Calculated properties

* missing O atom with F added, near the boundary of amorphous La2O3 on amorphous SiO2, 0.3 Å from interface 1 on the amorphous SiO2 side: HSE06 (remark: one site in one model; not checked against measurements) ΔE_pass relative to F2 molecules, EF at mid-gap of a-La2O3 (negative = exothermic) -5.79 eV, energy of reaction for passivation from HF with 1/2 H2 given off, Fermi energy at midgap of amorphous La2O3 (negative = exothermic) -2.89 eV